Q: What does r2SCAN+rVV10 give for AgCu2TaS4 (space group P-42m)?
A: The crystal density is 5.07 g cm⁻³, the formation energy with respect to competing phases is 8 meV atom⁻¹ and the cohesive energy (E_coh) is 4.66 eV per atom.

Task: estimate the DFT (r2SCAN) result for strontium aluminum niobate (space group Fm-3m).
Answer: crystal density 5.50 g cm⁻³, formation energy with respect to competing phases -47 meV atom⁻¹ and cohesive energy (E_coh) 6.35 eV per atom